Calculated properties

compound, system, theory, remark, standard deviation of per-atom Hf 4f shifts in the initial-state approximation [eV]
non-crystalline HfO₂ confined between the (001) faces of two TiN electrodes, mean line of the regular Hf atoms 3 to 5.5 Å from the metal in the amorphous HfO2 in a stack, PBEsol on r2SCAN geometries, "one small model of the interface; the stack has a lower, rebuilt form; the frozen core made Hf's shifts 21% too large in test molecules", 0.35
HfO2/SiO2 on Si(001) (model 2), mean line of the regular Hf atoms inside the amorphous HfO2 in a stack, PBEsol on HSE06 geometries, one small model of the interface; the frozen core made Hf's shifts 21% too large in test molecules, 0.25
HfO2 on Si(001), mean line of the regular Hf atoms inside the amorphous HfO2 in a stack, PBEsol on HSE06 geometries, one small model of the interface; the frozen core made Hf's shifts 21% too large in test molecules, 0.25
metal-insulator-metal structure with W(110) electrodes and an amorphous HfO₂ dielectric, mean line of the regular Hf atoms 3 to 5.5 Å from the metal in the amorphous HfO2 in a stack, PBEsol on r2SCAN geometries, "one small model of the interface; the stack has a lower, rebuilt form; the frozen core made Hf's shifts 21% too large in test molecules", 0.25